Computed values

VSiF7 (C2/c) by r²SCAN+U -> density ρ 3.10 g/cm^3, formation energy with respect to competing phases 57 meV per atom
AuCuAgNaS2 (Cc) by r²SCAN -> density ρ 6.21 g/cm^3, formation energy with respect to competing phases 15 meV per atom, energy of cohesion 3.36 eV per atom
strontium lanthanum arsenide Sr3La2As4 (C2/m) by r²SCAN -> density ρ 4.82 g/cm^3, formation energy with respect to competing phases 40 meV per atom, energy of cohesion 4.28 eV per atom, DOS at the Fermi level 0.03 per eV per atom
SrTiTeO5 (P21/m) by r²SCAN -> density ρ 5.24 g/cm^3, formation energy with respect to competing phases 71 meV per atom, energy of cohesion 5.38 eV per atom
lanthanum copper nickel oxide La2CuNiO5 (C2/m) by r²SCAN+U -> density ρ 6.81 g/cm^3
Ti5MoC2N4 (R3m) by r²SCAN -> density ρ 5.90 g/cm^3, formation energy with respect to competing phases 27 meV per atom, energy of cohesion 6.77 eV per atom, DOS at the Fermi level 0.30 per eV per atom
PdNbO4 (I41md) by r²SCAN -> density ρ 6.22 g/cm^3, energy of cohesion 5.45 eV per atom
calcium indium titanium oxide CaIn2TiO6 (Pc) by r²SCAN -> density ρ 5.70 g/cm^3, formation energy with respect to competing phases 33 meV per atom, energy of cohesion 5.48 eV per atom
B3 LiCl by r²SCAN+rVV10 -> density ρ 1.75 g/cm^3, formation energy with respect to competing phases 23 meV per atom, energy of cohesion 3.57 eV per atom [experiment: LiCl (Fm-3m): density 2.068 g/cm³ (single crystal, 295 K), cohesive energy 682 kJ/mol (heats of formation)]
lanthanum copper zirconium nitride LaCuZrN2 (Pm) by r²SCAN -> density ρ 7.56 g/cm^3, formation energy with respect to competing phases 59 meV per atom, energy of cohesion 5.97 eV per atom, DOS at the Fermi level 0.28 per eV per atom
Zr3SiC2 (P63/mmc) by r²SCAN -> density ρ 5.93 g/cm^3, formation energy with respect to competing phases 76 meV per atom, energy of cohesion 7.08 eV per atom, DOS at the Fermi level 0.28 per eV per atom
CrTeI (P3m1) by r²SCAN+rVV10 -> density ρ 5.75 g/cm^3, energy of cohesion 3.11 eV per atom
AlTiS3 (C2/m) by r²SCAN+rVV10 -> density ρ 3.14 g/cm^3, formation energy with respect to competing phases 35 meV per atom, energy of cohesion 5.01 eV per atom, DOS at the Fermi level 0.27 per eV per atom
nickel tantalum silicide Ni2TaSi (Pnma) by r²SCAN -> density ρ 10.76 g/cm^3, formation energy with respect to competing phases 104 meV per atom, energy of cohesion 6.01 eV per atom, DOS at the Fermi level 0.65 per eV per atom
thallium lead tin telluride Tl8PbSnTe6 (I4/m) by r²SCAN+rVV10 -> density ρ 8.84 g/cm^3, formation energy with respect to competing phases 0 meV per atom, energy of cohesion 2.89 eV per atom
calcium copper oxide CaCu6O8 (Fm-3m) by r²SCAN -> density ρ 4.75 g/cm^3, formation energy with respect to competing phases 78 meV per atom, energy of cohesion 4.25 eV per atom, DOS at the Fermi level 0.16 per eV per atom